Computed values

compound	method	length of the breaking Si-Br bond in the transition state [Å]	abs(ν_imag) at the TS, rigid slab [cm^-1]	Q_ads^TS (Bader, net) [e]	ZPE correction to Ea,fwd [eV]
SiBr* decomposition to Br* and Si* over the silicon-terminated (111) facet of C54 TiSi₂	rev-vdW-DF2	2.71	59	-0.41	-0.02
elementary step SiBr₃Cl* + * → SiBr₂Cl* + Br* on tetragonal WSi₂(112) with Si termination	rev-vdW-DF2	2.29	77	-0.26	-0.02
elementary step SiBr₃N(CH₃)₂* + * → SiBr₂N(CH₃)₂* + Br* on tetragonal MoSi₂(112) with Si termination	rev-vdW-DF2	2.38	98	-0.34	-0.03
splitting of adsorbed SiBrN(CH₃)₂ into adsorbed SiN(CH₃)₂ and one bromine adatom on the silicon-terminated (210) face of TiSi (axis lengths b < c < a)	rev-vdW-DF2	2.92	69	-0.69	-0.01